Calculated properties

BaCaPt in Pnma by LDA => ρ_calc 7.36 g/cm³, density of states at the Fermi level 0.31 per eV per atom
GaAsCl in P-3m1, No. 164 by r2SCAN+rVV10 => energy cost of exfoliation per unit area (ΔE_exf) 10.4 meV/Å^2
Li3ICl6 in P-1, No. 2 by r2SCAN+D4 => cell volume per atom 25 Å³ per atom
CaCuBi2 in P4/nmm by r2SCAN+rVV10 => net magnetic moment μ 0.0 μB/atom
LaI3 in Cmcm, No. 63 by r2SCAN+rVV10 => mean in-plane effective mass of holes m_h* 0.53 m_e
Pb2BrCl3 in P-4m2 by r2SCAN => calculated energy gap 3.6 eV
Li2HgAl in P4/mmm, No. 123 by PBEsol => net magnetic moment μ 0.0 μB/atom
PdPtBe in P4/mmm, No. 123 by r2SCAN => ρ_calc 13.73 g/cm³, signed distance to the hull of all other phases (positive above) 100 meV per atom, atomization energy per atom 4.98 eV per atom, density of states at the Fermi level 0.59 per eV per atom
LaRu2Ge2 in I4/mmm, No. 139 by r2SCAN => electrical resistivity of a square nanowire 8 nm wide at 300 K (r2SCAN) 21.4 μΩ cm
Be(NH2)2 in Ibam, No. 72 by HSE06 => calculated energy gap 4.7 eV
KAsTe2 in R-3m, No. 166 by r2SCAN+rVV10 (remark: without LO-TO splitting) => maximum zone-center phonon frequency (no LO-TO splitting) 187 cm-1
Sr6Pb2TeBr14 in Cm, No. 8 by HSE06+D3 => calculated E_g^dir 3.18 eV, ρ_calc 5.29 g/cm³
Ba4Nb10O25 in I-4, No. 82 by r2SCAN, for the best-conducting or the mean polarisation => lowest plasmon energy for the most conductive or the average polarisation 1.12 eV
Y2Pt3 in Immm by r2SCAN => cell volume per atom 21 Å³ per atom
W3Se4S2 in P-6m2, No. 187 by rev-vdW-DF2 => ρ_calc 6.18 g/cm³, signed distance to the hull of all other phases (positive above) 35 meV per atom
Cs3Sn2Br9 in P6_3mc, No. 186 by r2SCAN+rVV10 => E_f -1.4 eV per atom